Within r²SCAN, Y4MnFe3O12 (space group P21/c) is found to have a bulk modulus of 189 GPa.
Rh4Ga2P (space group P4/mmm, #123) was studied in r²SCAN, where its bulk modulus equals 218 GPa.
Ca8La4Ni3Ti6N18 (space group C2/m, #12) was studied in r²SCAN, where its bulk modulus equals 127 GPa.
Within r²SCAN, potassium metaantimonate (space group R-3, #148) is found to have a bulk modulus of 77 GPa.